First-principles data

Cs₂CuU₃O₁₂ (cesium copper uranium oxide) [R3̄m] by r²SCAN -> nearest neighbours (Cu–O) 1.94 Å, nearest neighbours (U–O) 1.94 Å, nearest neighbours (Cs–O) 3.30 Å
Zr-Nb-Bi compound Zr₆NbBi₂ [P6̄2m] by r²SCAN -> nearest neighbours (Zr–Nb) 2.73 Å, nearest neighbours (Zr–Bi) 3.06 Å
RbTlSnTe₂ (rubidium thallium tin telluride) [C2/m] by r2SCAN+rVV10 -> nearest neighbours (Sn–Te) 2.81 Å, nearest neighbours (Tl–Te) 3.24 Å, nearest neighbours (Rb–Te) 3.58 Å
Y-Fe-Al compound YFeAl₅ [P4/mmm] by r²SCAN -> nearest neighbours (Fe–Al) 2.48 Å, nearest neighbours (Y–Al) 2.99 Å